Calculated properties

crystal; symmetry; system; theory; remark; eQV_zz/h at the ⁷⁵As nucleus [MHz]; asymmetry parameter of the electric-field-gradient (EFG) tensor; Voronoi atomic spin population ρ [electrons]
zinc-blende gallium arsenide; F-43m; chlorine substituting for arsenic, charge +1, spin 1/2, about C3v symmetry, nucleus: As with 4 Ga at 2.45 to 2.46 Å, 8.39 Å from the atom with the most spin, mean of 6 alike; DFT-HSE06; this charge is never the stable one; 7.60; 0.38; 0.001